TbOsB$_{2}$ (Pnma) by r2SCAN -> mean atomic volume 12.5 Å3/atom